DFT results

formula & case & functional & remark & Δ‡G at 25 °C (greatest increase from the reactants or any preceding local minimum) [kJ/mol] & base-10 logarithm of the per-bond Eyring rate in s⁻¹ at 25 °C and an etchant concentration of 1 mol L⁻¹ \\
\hline
F⁻-induced Si–N bond scission in Si(NH$_{2}$)$_{2}$F-NHSiH$_{3}$ (a cluster representing silicon nitride) in water & 1 further explicit water, etchant at 1 mol/L, associative path & LC-ωPBE-D3(BJ)/SMD//B3LYP-D4 & this method missed its lab check; with so few waters the separated reactants lie too high, so the etchant seems too reactive; ωB97M-V's Si-N barriers are far below those from measured etch rates & 91.9 & -3.3 \\
the aqueous cleavage of the Si-N bond of Si(NH2)F2-NH2 (a cluster model of silicon nitride) by F⁻ & 3 further explicit waters, etchant at 1 mol/L, associative path & r2SCAN-D4/SMD//B3LYP-D4 & this method missed its lab check; ωB97M-V's Si-N barriers are far below those from measured etch rates & 47.6 & 4.4 \\